Simulation summary

We ran r2SCAN on HSE06 geometries on a H–Ca defect pair (H_{i}–Ca_{Zr}) in monoclinic ZrO2 in P21/c (charge 0, spin 1/2, about C1 symmetry, nucleus: Zr with 7 O at 2.05 to 2.32 Å, 2.14 Å from the atom with the most spin) (remark: this charge is never the stable one; the isotropic part is numerically unsure by about 3 MHz; the isotropic part lacks core polarization; in a test radical the isotropic part was over 25% off the all-electron value) and found that its ⁹¹Zr isotropic hyperfine coupling constant is 9.17 MHz.